Simulation summary

When subsurface F_i beneath Al/Rh-terminated RhAl(110) (the most weakly bound atom of an adsorbed layer of 10.6 F atoms/nm² (8 per cell), with the others left on the surface, most stable site 2.15 to 4.3 Å deep) is calculated with rev-vdW-DF2 (remark: the layer reconstructs the surface, and other reconstructions may be lower; metastable, as a structure with a displaced host atom lies over 1 eV lower), the vibrational frequency of F in the fixed host (lowest of three modes) is 220 cm⁻¹, the vibrational frequency of F in the fixed host (middle of three modes) is 246 cm⁻¹ and the vibrational frequency of F in the fixed host (highest of three modes) is 473 cm⁻¹.